DFT results

GGA-PBEsol predicts that hexagonal LaPdSb (P63mc) has a volume of 24.4 Å³/atom.
r2SCAN meta-GGA gives trigonal Li2SiN2 (P-3m1) an electron effective mass of 0.52 mₑ.
r2SCAN meta-GGA gives tetragonal ordered Mg0.6Hg0.4 (P4/mbm) a width of the hyperbolic energy window of 0.00 eV, a chroma C* of 3, a L* value of 90, a redness (a*) of 3, a b* component in CIE L*a*b* color space of -2 and a minimum ħω_p over polarizations of 6.99 eV.
HSE06 hybrid DFT gives spinel tin nitride (Fd-3m) a theoretical lowest direct bandgap of 1.77 eV, a density of 7.51 g/cm^3 and a ΔE vs. competing phases of 236 meV/atom. Measurements on it find a band gap of 1.6 eV (γ, spinel, direct, approximate) and a density of 7.42 g/cm³ (γ, spinel).